Computed values

[BLYP] La2Pt4AlSi3 [No. 21]: near-Fermi-level density of states (DOS, window half-width ≈ 0.4 eV) = 0.551 states/eV per atom
[DFT-LDA] In2AlSb3 [No. 59], neutral F_i, calculated in a cell of 24 atoms: near-Fermi-level density of states (DOS, window half-width ≈ 0.4 eV) = 0.371 states/eV per atom
[r2SCAN meta-GGA] Ta2NbMoSe8 [No. 187], neutral V_Se (site 2 of 4), calculated in a cell of 36 atoms: near-Fermi-level density of states (DOS, window half-width ≈ 0.4 eV) = 0.438 states/eV per atom
[DFT (PBEsol)] Ca2LaAlN [No. 10], Fe_Al, 1 out of 6: near-Fermi-level density of states (DOS, window half-width ≈ 0.4 eV) = 0.725 states/eV per atom, spin polarization around the Fermi energy = -12.04 %, total magnetization of the cell = 1.192 μ_B, largest on-site spin moment = 1.948 μ_B
[optB88-vdW] PtNb2Te6 [No. 12], Mo_Nb, 1 out of 10: near-Fermi-level density of states (DOS, window half-width ≈ 0.4 eV) = 0.293 states/eV per atom
[optB88-vdW] MnFe3N4 [No. 121]: near-Fermi-level density of states (DOS, window half-width ≈ 0.4 eV) = 0.791 states/eV per atom
[r²SCAN+SOC] Ta3Ga2N [No. 213] (remark: doubtful: the average over energy may be far from the value at the Fermi level itself, and can even change the other way): near-Fermi-level density of states (DOS, window half-width ≈ 0.4 eV) = 0.378 states/eV per atom
[r²SCAN+D3(BJ)] Ta2Zn3Al3 [Pmmm], Ga substituting for Zn (next to 4 Al, 4 Ta and 4 Zn), 1 in 12: near-Fermi-level density of states (DOS, window half-width ≈ 0.4 eV) = 0.316 states/eV per atom
[rSCAN] HfScNbB6 [No. 187]: near-Fermi-level density of states (DOS, window half-width ≈ 0.4 eV) = 0.110 states/eV per atom
[r2SCAN meta-GGA] Al4Zr2C5 [No. 12], Mo_Zr, 1 out of 6: near-Fermi-level density of states (DOS, window half-width ≈ 0.4 eV) = 0.185 states/eV per atom
[DFT (PBEsol)] Ru2NiCuAl4 [No. 8], Fe_Ni, 1 out of 4: near-Fermi-level density of states (DOS, window half-width ≈ 0.4 eV) = 0.401 states/eV per atom
[SOGGA] Sc2Co3Ga [No. 194]: near-Fermi-level density of states (DOS, window half-width ≈ 0.4 eV) = 1.238 states/eV per atom
[DFT-LDA] ZrPd4Zn5 [No. 123]: near-Fermi-level density of states (DOS, window half-width ≈ 0.4 eV) = 0.433 states/eV per atom
[HISS] Y2AgCu4Ga3 [No. 115]: near-Fermi-level density of states (DOS, window half-width ≈ 0.4 eV) = 0.412 states/eV per atom
[DFT (PBEsol)] Ca4AuAg2 [R-3m], Cd substituting for Ag, 1 in 8: near-Fermi-level density of states (DOS, window half-width ≈ 0.4 eV) = 0.689 states/eV per atom
[r²SCAN+SOC] TiV5Sn2 [No. 115], Hf_Ti, 1 out of 4: near-Fermi-level density of states (DOS, window half-width ≈ 0.4 eV) = 1.244 states/eV per atom
[r2SCAN meta-GGA] TiCo2Al2 [No. 160]: near-Fermi-level density of states (DOS, window half-width ≈ 0.4 eV) = 0.826 states/eV per atom, spin polarization around the Fermi energy = -26.85 %, largest on-site spin moment = 1.071 μ_B
[r2SCAN meta-GGA] Ge6Si3C [No. 8], Sn_Ge (site 3 of 6), 1 out of 18: near-Fermi-level density of states (DOS, window half-width ≈ 0.4 eV) = 0.058 states/eV per atom
[BEEF-vdW] Ti2TaGe6 [No. 21], Ga_Ge (next to 5 Ge, 1 Ta and 4 Ti), 1 out of 24: near-Fermi-level density of states (DOS, window half-width ≈ 0.4 eV) = 0.386 states/eV per atom
[HISS] Sc4Ir7Ge6 [No. 229], Ga_Ge, 1 out of 12: near-Fermi-level density of states (DOS, window half-width ≈ 0.4 eV) = 0.302 states/eV per atom
[DFT-LDA] Ni2CuSn [No. 123], neutral V_Ni, calculated in a cell of 32 atoms: near-Fermi-level density of states (DOS, window half-width ≈ 0.4 eV) = 0.541 states/eV per atom
[r2SCAN meta-GGA] CaLaCd2 [No. 225]: near-Fermi-level density of states (DOS, window half-width ≈ 0.4 eV) = 0.632 states/eV per atom
[r²SCAN+SOC] SrCu2AsSb [No. 129], Bi_Sb, 1 out of 8: near-Fermi-level density of states (DOS, window half-width ≈ 0.4 eV) = 0.336 states/eV per atom
[optPBE-vdW] BaRh3Ge2 [No. 191], As_Ge, 1 out of 12: near-Fermi-level density of states (DOS, window half-width ≈ 0.4 eV) = 0.352 states/eV per atom
[DFT (PBEsol)] Fe2CoPt5Ni2 [P2/m], neutral Pt vacancy (next to 6 Fe, 2 Ni and 4 Pt), 40-atom cell: near-Fermi-level density of states (DOS, window half-width ≈ 0.4 eV) = 1.166 states/eV per atom, spin polarization around the Fermi energy = -44.32 %, total magnetization of the cell = 43.49 μ_B, largest on-site spin moment = 2.990 μ_B
[r2SCAN meta-GGA] Au2In2BiSb [P-4m2], neutral In vacancy (site 1 of 2), 24-atom cell: near-Fermi-level density of states (DOS, window half-width ≈ 0.4 eV) = 0.399 states/eV per atom
[v2-sregTM] WV3Se8, neutral v_Se (site 4 of 4) in a sheet, calculated in a cell of 36 atoms: near-Fermi-level density of states (DOS, window half-width ≈ 0.4 eV) = 0.430 states/eV per atom, spin polarization around the Fermi energy = -7.48 %, total magnetization of the cell = 3.873 μ_B, largest on-site spin moment = 0.655 μ_B
[HSE06 hybrid DFT] Mg3Ga13 [No. 38], Al_Ga (site 3 of 7), 1 out of 26: near-Fermi-level density of states (DOS, window half-width ≈ 0.4 eV) = 0.325 states/eV per atom
[HSE06 hybrid DFT] KCd4As3 [No. 166], S_As (8-fold site), 1 out of 12: near-Fermi-level density of states (DOS, window half-width ≈ 0.4 eV) = 0.092 states/eV per atom
[HSE06 hybrid DFT] CoPd [No. 156], Zn_Co (site 1 of 6), x_Zn = 16.7% (remark: doubtful: the run may have ended in a false, metastable or unconverged electronic or spin state): near-Fermi-level density of states (DOS, window half-width ≈ 0.4 eV) = 0.455 states/eV per atom, spin polarization around the Fermi energy = -38.18 %, total magnetization of the cell = 11.55 μ_B, largest on-site spin moment = 2.314 μ_B
[HSE06 hybrid DFT] Ta2CuAl5 [No. 123], Zn_Cu, 1 out of 4: near-Fermi-level density of states (DOS, window half-width ≈ 0.4 eV) = 0.336 states/eV per atom
[vdW-DF-C09] Ti8CN4 [No. 115], Hf_Ti (site 4 of 4), 1 out of 16: near-Fermi-level density of states (DOS, window half-width ≈ 0.4 eV) = 0.517 states/eV per atom